DFT results

Crystal & System & Theory & Remark & Surface energy per unit area (mean of both faces, relative to the crystal and free H2O at 0 K) [J/m2] & [E(slab + n H$_{2}$O) − E(bare slab) − n E(H$_{2}$O)]/n [eV] \\
\hline
a free-standing (-111) film of 2 cation layers cut from monoclinic (P21/c) ZrO2 & with 4 H2O taken up on each face per 44 Å² cell & LDA on r²SCAN+rVV10 geometries & the same calculation in r2SCAN+rVV10 missed its lab check & -0.80 & -1.429 \\